First-principles data

[PBE0] orthorhombic InGaAl3As3Sb2 [C222, No. 21] (remark: doubtful: it includes the strain energy of another functional's geometry): ΔE_mix vs. I-4m2 Ga2Al3As3Sb2 and I-4m2 In2Al3As3Sb2 = 0.089 meV per atom